Within r²SCAN+rVV10, an isolated slab with 5 metal-atom layers built from bulk P42/nmc Hf0.5Zr0.5O2 in the (101) orientation (Miller indices w.r.t. a = 3.6, b = 3.6, c = 5.2 Å, alternating Hf/Zr planes, 1×(3O→2N) per face, 45 Å² cell) (remark: not checked against measurements; it may have no barrier to the lower form; only metastable) is found to have a diagonal component of the surface stress tensor along the 7.16 Å cell edge (tension positive) of 6.18 N/m, a diagonal component of the surface stress tensor perpendicular to the 7.16 Å lattice vector (tension taken as positive) of 2.80 N/m and an abs. shear surface stress (along the 7.16 Å cell axis) of 0.37 N/m.